First-principles data

A (11-20) slab of anti-CdI2-type Ti2O (7.4 Å film) was studied in PBE, where its density of states N(E) averaged over approximately E_F ± 0.2 eV equals 0.917 states/eV per atom.